Q: What does PBEsol give for SrNi₂Cu₃ (P6/mmm, no. 191)?
A: The lowest zone-center optical phonon frequency (negative if imaginary) is 98.15 cm-1.

Task: estimate the PBEsol result for AlPt3 (Pm-3m).
Answer: lowest zone-center optical phonon frequency (negative if imaginary) 103.5 cm-1

Task: estimate the PBEsol result for BaScGeF (P4/nmm) (+2% biaxial strain in the (110) plane).
Answer: lowest zone-center optical phonon frequency (negative if imaginary) 45.86 cm-1

Q: What does PET-MAD-S 1.6 (machine-learned potential) give for Cd3N2 (C2/m)?
A: The lowest zone-center optical phonon frequency (negative if imaginary) is 41.43 cm-1.

Task: estimate the r²SCAN+rVV10 result for TiV₂S₄Se₂ (P3̄m1, no. 164).
Answer: lowest zone-center optical phonon frequency (negative if imaginary) 26.97 cm-1

Q: What does vdW-DF2 give for rock salt PbSe (Fm3̄m, no. 225) (-2.4% biaxial strain parallel to (110))?
A: The lowest zone-center optical phonon frequency (negative if imaginary) is -31.45 cm-1.

Task: estimate the PET-MAD-S 1.6 (machine-learned potential) result for Cu4Si (I4/m) (+2.25% uniaxial strain along [001], other dimensions held).
Answer: lowest zone-center optical phonon frequency (negative if imaginary) 120.1 cm-1

Task: estimate the PET-OMat-S (machine-learned potential) result for BaZn₄La (F4̄3m, no. 216).
Answer: lowest zone-center optical phonon frequency (negative if imaginary) 72.90 cm-1

Task: estimate the PBEsol result for YScO4 (Cm) (+2% biaxial strain in the (010) plane).
Answer: lowest zone-center optical phonon frequency (negative if imaginary) 159.5 cm-1, average high-frequency dielectric constant 4.580 and static refractive index n(0) averaged over directions 2.140

Task: estimate the PET-MAD-S 1.6 (machine-learned potential) result for Sc₄N₃ (Pm3̄m, no. 221).
Answer: lowest zone-center optical phonon frequency (negative if imaginary) 252.9 cm-1

Q: What does r2SCAN give for AlSb (P4₂/mnm, no. 136) (same cell size and shape as GaSb)?
A: The lowest zone-center optical phonon frequency (negative if imaginary) is 10.05 cm-1.

Q: What does vdW-DF3-opt2 give for GePTe₃ (R3̄, no. 148) (-3% biaxial strain parallel to (0001))?
A: The lowest zone-center optical phonon frequency (negative if imaginary) is 52.98 cm-1.

Task: estimate the PET-OMat-S (machine-learned potential) result for HfOsCoGa (F-43m) (on the lattice of HfFeCoGa).
Answer: lowest zone-center optical phonon frequency (negative if imaginary) 203.3 cm-1

Task: estimate the HSE06 result for LaSc₃S₄ (Pm3̄m, no. 221) (-1.5% biaxial strain parallel to (001)).
Answer: lowest zone-center optical phonon frequency (negative if imaginary) 92.53 cm-1

Task: estimate the PET-OMAD-S (machine-learned potential) result for BaHSI (P6₃mc, no. 186).
Answer: lowest zone-center optical phonon frequency (negative if imaginary) 28.99 cm-1

Task: estimate the MACE-MPA-0 (machine-learned potential) result for LaNiP (I41md).
Answer: lowest zone-center optical phonon frequency (negative if imaginary) 84.14 cm-1

Q: What does MACE-MPA-0 (machine-learned potential) give for AgInRuH₆ (P312, no. 149) (same cell size and shape as KInRuH₆) (remark: doubtful: a control may not isolate what it is meant to, or may not be quite as described)?
A: The lowest zone-center optical phonon frequency (negative if imaginary) is -59.77 cm-1.

Q: What does HSE06 give for In₂Te₅ (I4/m, no. 87)?
A: The lowest zone-center optical phonon frequency (negative if imaginary) is 45.48 cm-1.

Task: estimate the PET-MAD-S 1.6 (machine-learned potential) result for LiSnGaF₆ (P312, no. 149).
Answer: lowest zone-center optical phonon frequency (negative if imaginary) 87.74 cm-1

Task: estimate the r2SCAN result for ScB3N4 (P-4m2).
Answer: lowest zone-center optical phonon frequency (negative if imaginary) 45.43 cm-1

Q: What does PBEsol give for BeCd3S2Te2 (Cm)?
A: The lowest zone-center optical phonon frequency (negative if imaginary) is 27.87 cm-1.

Task: estimate the PBEsol result for Sn₃SiGe₄ (R3m, no. 160).
Answer: lowest zone-center optical phonon frequency (negative if imaginary) 31.78 cm-1

Task: estimate the vdW-DF-C09 result for LaH2I (R-3m) (+4.5% shear strain between [11-20] and [1-100]).
Answer: lowest zone-center optical phonon frequency (negative if imaginary) 36.03 cm-1

Q: What does PET-OMAD-S (machine-learned potential) give for Sc₃As₂S (P3̄m1, no. 164)?
A: The lowest zone-center optical phonon frequency (negative if imaginary) is 123.3 cm-1.

Q: What does PET-OMat-S (machine-learned potential) give for Ge4SSe3 (R-3m)?
A: The lowest zone-center optical phonon frequency (negative if imaginary) is -112.5 cm-1.

Task: estimate the HSE06 result for NbPt3 (Pm-3m).
Answer: lowest zone-center optical phonon frequency (negative if imaginary) 105.7 cm-1

Task: estimate the LDA result for Sn2SiC (P3m1).
Answer: lowest zone-center optical phonon frequency (negative if imaginary) 61.45 cm-1

Q: What does r2SCAN give for SrBi2In2O7 (R32)?
A: The lowest zone-center optical phonon frequency (negative if imaginary) is -80.20 cm-1, the average high-frequency dielectric constant is 3.683, the static refractive index n(0) averaged over directions is 1.919 and the optical anisotropy Δn (n_e − n_o) is -0.157.

Task: estimate the MACE-MPA-0+D3(BJ) (machine-learned potential) result for As₄Se₅ (P2₁/m, no. 11).
Answer: lowest zone-center optical phonon frequency (negative if imaginary) 19.29 cm-1

Q: What does HSE06 give for Cr₂AlB (P6₃/mmc, no. 194) (uniaxial strain ∥ [112̄0]: -0.8%)?
A: The lowest zone-center optical phonon frequency (negative if imaginary) is 139.6 cm-1.

Task: estimate the PBEsol result for NaLaSe₂ (R3̄m, no. 166).
Answer: lowest zone-center optical phonon frequency (negative if imaginary) 108.4 cm-1, average high-frequency dielectric constant 6.079, static refractive index n(0) averaged over directions 2.466 and optical anisotropy Δn (n_e − n_o) -0.311

Q: What does HSE06 give for Heusler MgNi₂In?
A: The lowest zone-center optical phonon frequency (negative if imaginary) is 132.3 cm-1.